reaction Rh(acac)* → Rh* + acac* on Rh(211), acac: acetylacetonate
functional: rev-vdW-DF2
Rh-O distance in the transition state (breaking bond): 2.38 Å
magnitude of the transition state's imaginary frequency (rigid slab): 75 cm-1
net Bader charge on the adsorbate in the transition state: -0.50 e
zero-point correction to the forward barrier: -0.06 eV